Task: estimate the r²SCAN result for Sc5Hf [C2/m, No. 12].
Answer: electrons per atom (filled shells, Sc 3d) 1.8, band centre from the Fermi level (filled shells, Sc 3d) -0.93 eV, electrons per atom (filled shells, Hf 5d) 3.2 and band centre from the Fermi level (filled shells, Hf 5d) -0.95 eV

Q: What does r²SCAN give for La3Ni2Si3 [Cmcm, No. 63]?
A: The electrons per atom (filled shells, La 5d) is 2.3, the band centre from the Fermi level (filled shells, La 5d) is -2.21 eV, the electrons per atom (filled shells, La 4f) is 0.2, the band centre from the Fermi level (filled shells, La 4f) is -1.54 eV, the electrons per atom (filled shells, Ni 3d) is 8.8 and the band centre from the Fermi level (filled shells, Ni 3d) is -2.12 eV.